Computed values

orthorhombic Sn$_3$ZnSe$_4$ (Amm2, no. 38) | GGA-PBEsol | lowest optical-branch frequency at the BZ center (negative for an imaginary mode) 41.28 cm-1
orthorhombic Nb (Fddd, no. 70), at 9 GPa | GGA-PBEsol (remark: without LO-TO splitting) | highest-frequency Γ mode without LO–TO splitting 252 cm-1
tetragonal Nb$_2$Ni (I4/mcm, no. 140) | r2SCAN meta-GGA | mean atomic volume 15.6 Å3/atom
rhombohedral Sc$_4$Au$_3$In (R-3m, no. 166), at 1.5 GPa | HSE06 hybrid DFT | lowest optical-branch frequency at the BZ center (negative for an imaginary mode) 22.12 cm-1
orthorhombic MnFeB$_2$ (Amm2, no. 38) | HISS (remark: without LO-TO splitting) | highest-frequency Γ mode without LO–TO splitting 834 cm-1
orthorhombic EuMnSbF (Pmmn, no. 59) | SOGGA11-X | theoretical electronic band gap 2.87 eV
cubic ZnY$_2$O$_4$ (Fd-3m, no. 227) | GGA-PBEsol | hole conductivity effective mass (directional harmonic mean) 1.023 m₀ | G$_{Hill}$ 63.28 GPa | VRH-averaged elastic modulus E 163.2 GPa | elastic modulus C$_{11}$ 206.8 GPa | elastic modulus C$_{12}$ 90.58 GPa
orthorhombic BaPdZn$_2$Sn (Imm2, no. 44), at 2 GPa | rev-vdW-DF2 | mean density of states in a window of roughly ±0.2 eV centred on E$_F$ 0.425 states/eV per atom
hexagonal Nb$_3$Co$_2$Mg$_3$ (P-62m, no. 189) | r2SCAN meta-GGA | mean atomic volume 16.5 Å3/atom
MgLa2Ga3 (P4/mmm) | PET-OMat-S (machine-learned potential) | mean atomic volume 24.1 Å3/atom
BiTeF (R-3m) | DSH | theoretical minimum direct band gap 1.617 eV
orthorhombic BaYAgSe$_3$ (Cmcm, no. 63) | r2SCAN meta-GGA | lowest optical-branch frequency at the BZ center (negative for an imaginary mode) 46.42 cm-1
Pb2TeBr2 (R-3m) | DFT-LDA | effective mass of electrons 0.20 m₀
cubic BaMgZn$_2$ (Fm-3m, no. 225) | WC | mean density of states in a window of roughly ±0.2 eV centred on E$_F$ 0.605 states/eV per atom | mean carrier speed at the Fermi energy 4.155 10⁵ m/s
orthorhombic RbKAu$_2$SeS (Amm2, no. 38) | r2SCAN meta-GGA | highest zone-center phonon frequency of the computed cell 322.1 cm-1 | enthalpy of mixing ΔH$_{mix}$ from the Amm2 end members RbKAu$_2$S$_2$ and RbKAu$_2$Se$_2$ 5.501 meV atom⁻¹
orthorhombic YAgSSe (Cmm2, no. 35) | WC | theoretical electronic band gap 0.85 eV
rhombohedral Ta$_4$W (R-3m, no. 166), -1.5% uniaxial strain along [11-20] | r²SCAN+SOC | theoretical electronic band gap 0.00 eV
rhombohedral AuNiTe$_2$ (R-3m, no. 166) | GGA-PBEsol | lowest optical-branch frequency at the BZ center (negative for an imaginary mode) 73.03 cm-1 | ρ$_{ph}$(300 K) in the ab plane 19.47 μΩ·cm | phonon-limited resistivity along the c axis at room temperature 24.32 μΩ·cm | total EPC strength λ 0.831 | electronic mean free path at room temperature 4.372 nm
cubic LiAg$_3$ZrSe$_4$ (P-43m, no. 215) | TM | E$_{form}$ -0.62 eV atom⁻¹
Ge2Sn4Se5Te (P3m1), -0.5% biaxial strain in the (11-20) plane | GGA-PBEsol | lowest optical-branch frequency at the BZ center (negative for an imaginary mode) 28.51 cm-1
triclinic AgGaP$_2$Se$_5$S (P1, no. 1) | HLE17 | effective mass of electrons 0.31 m₀
tetragonal Mg$_2$GaSn (I4/mmm, no. 139), on the lattice of Mg2AlSn | HISS+SOC | mean density of states in a window of roughly ±0.2 eV centred on E$_F$ 0.361 states/eV per atom | mean carrier speed at the Fermi energy 14.45 10⁵ m/s
tetragonal Li$_2$GaAlO$_4$ (I-4, no. 82) | GGA-PBEsol | directionally averaged long-wavelength refractive index 1.758 | birefringence n$_∥$ − n$_⊥$ relative to the optic axis 0.033
orthorhombic Rb$_2$CuBr$_3$Cl (Amm2, no. 38) | MS-B86bl (remark: not the ground state) | largest local magnetic moment (spin contribution) 0.489 μ_B